Calculated properties

Formula; Space group; Functional; Result
Ga4Cu2Sc3; C2/m; r2SCAN; "shortest Cu–Ga distance 2.41 Å; shortest Sc–Ga distance 2.82 Å; shortest Sc–Cu distance 2.86 Å"
ZnCdSi2As4; I-4; r2SCAN; stiffness coefficient c16 0.1 GPa